Simulation summary

crystal & space group & case & functional & result \\
\hline
orthorhombic Ba2 Mg2 S3 Se1 & #25 & uniaxially strained by +2% along [001] & DFT-PBEsol & strain energy per atom 2.494 meV atom⁻¹; uniaxial tensile stress (negative in compression) 1.548 GPa \\
hexagonal delafossite YCuO2 & - & biaxial ε∥ = -1.6%, (10-10) plane & WC & strain energy per atom 6.364 meV atom⁻¹; average in-plane stress (σxx + σyy)/2 (tensile > 0) -4.288 GPa \\
wurtzite InN & P63mc & +3% shear strain between [1-100] and [0001] & rev-vdW-DF2 & strain energy per atom 1.990 meV atom⁻¹; shear component of the stress tensor 1.326 GPa \\
gamma-InSe & R3m & +2.25% shear strain between [1-100] and [11-20] & r2SCAN+D3(BJ) & strain energy per atom 1.116 meV atom⁻¹; shear component of the stress tensor 0.539 GPa \\
rhombohedral Cd4 Mg1 S2 Se3 & #160 & uniaxially strained by -4.5% along [0001] & DFT (LDA) & strain energy per atom 10.45 meV atom⁻¹; uniaxial tensile stress (negative in compression) -2.767 GPa \\
rock-salt SnSe & Fm-3m & -3% uniaxial strain along [111] & DFT-HSE06 & strain energy per atom 3.738 meV atom⁻¹; uniaxial tensile stress (negative in compression) -1.461 GPa \\
tetragonal Hg1 S5 Zn4 & #82 & biaxial ε∥ = +0.8%, (001) plane & DFT-r2SCAN & strain energy per atom 0.673 meV atom⁻¹; average in-plane stress (σxx + σyy)/2 (tensile > 0) 0.646 GPa \\
tetragonal Li2 O1 & #136 & +3% biaxial (001) strain at constant perpendicular cell length & DFT-r2SCAN & strain energy per atom 7.178 meV atom⁻¹; average in-plane stress (σxx + σyy)/2 (tensile > 0) 4.527 GPa \\